{"formula": "HfTi3O8", "sg": "Cmmm", "case": "+3% biaxial strain in the (100) plane", "xc": "GFN1-xTB (tight binding)", "V/N [A^3/atom]": 10}
{"formula": "Bi2S2SnTe2", "sg": "I-4m2, No. 119", "xc": "MACE-MPA-0 (machine-learned potential)", "formation enthalpy [eV atom⁻¹]": -0.2}
{"formula": "BrCs2PRb2", "sg": "R-3m, No. 166", "xc": "PET-MAD-S 1.6 (machine-learned potential)", "formation enthalpy [eV atom⁻¹]": -0.9}
{"formula": "LiNbO3-type zinc metastannate", "case": "-2% uniaxial strain along [11-20]", "xc": "DFT (PBEsol)", "effective mass of electrons [mₑ]": 0.19}
{"formula": "GeSb2Se2Te2", "case": "2D sheet, -1.5% biaxial strain in its plane", "xc": "TPSS", "remark": "doubtful", "ionisation energy [eV]": 5.6}
{"formula": "ordered In0.5Ga0.5P0.5Sb0.5", "sg": "P3m1, No. 156", "case": "-1.6% biaxial strain in the (0001) plane", "xc": "WC", "density of electronic states g(E) within roughly 0.2 eV on either side of the Fermi level [states/eV per atom]": 0.204, "Fermi-surface average of vF [10⁵ m/s]": 3.621}
{"formula": "gamma-lithium arsenate", "case": "-1.5% biaxial strain in the (001) plane", "xc": "SevenNet-0+D3(BJ) (machine-learned potential)", "V/N [A^3/atom]": 11}
{"formula": "AlVC2", "sg": "P3m1", "case": "+2% biaxial strain in the (0001) plane, other dimensions held", "xc": "DFT (PBE)", "density of electronic states g(E) within roughly 0.2 eV on either side of the Fermi level [states/eV per atom]": 0.231, "average in-plane stress (tensile positive) [GPa]": 9.189}
{"formula": "PbSi", "sg": "I-4m2, No. 119", "case": "on the lattice of SiSn", "xc": "DFT (PBEsol)", "density of electronic states g(E) within roughly 0.2 eV on either side of the Fermi level [states/eV per atom]": 0.422, "Fermi-surface average of vF [10⁵ m/s]": 12.62}
{"formula": "NbO6Ru2Sr", "sg": "Fm-3m, No. 225", "xc": "DFT (PBEsol)", "density of electronic states g(E) within roughly 0.2 eV on either side of the Fermi level [states/eV per atom]": 0.854}
{"formula": "O12Si3Sn2Ti", "sg": "P2, No. 3", "xc": "DFT (PBE)", "theoretical Eg^dir [eV]": 3.492}
{"formula": "WMoO6", "sg": "Amm2", "case": "-1.5% biaxial strain in the (001) plane", "xc": "vdW-DF-C09", "strain energy Es [meV per atom]": 7.815, "average in-plane stress (tensile positive) [GPa]": -6.810}